DFT results

formula	symmetry	theory	remark	formation energy per atom [eV per atom]
monoclinic SSn3Te2	Cm, monoclinic	PET-OMat-S (machine-learned potential)	-	-0.33
monoclinic AgAlSe3Zn	Cm, monoclinic	HSE06	-	-0.78
rhombohedral Br6CrCu2	R-3, rhombohedral	LDA	doubtful: it includes the strain energy of another functional's geometry	-0.69
hexagonal Ni5Pd	P-6m2, hexagonal	OFR2	-	0.10
monoclinic Co2FeGa3In	C2/m, monoclinic	SevenNet-l3i5 (machine-learned potential)	-	-0.15
rhombohedral CuTeY2	R3m, rhombohedral	r²SCAN+SOC	-	-0.81
ZrVB4	Immm	PET-OMat-S (machine-learned potential)	-	-0.77
Zr3S4Se2	P31m	vdW-DF3-opt1	-	-1.62
monoclinic AlLuNb2O8	Cm, monoclinic	WC	doubtful: it includes the strain energy of another functional's geometry	-3.08
Y2NiAg	Amm2	SOGGA	-	-0.29
hexagonal Ge2Mg4PdPt	P-6m2, hexagonal	optB86b-vdW	doubtful: it includes the strain energy of another functional's geometry	-0.51
hexagonal BaO3Pt	P63mc, hexagonal	SevenNet-0+D3(BJ) (machine-learned potential)	-	-1.51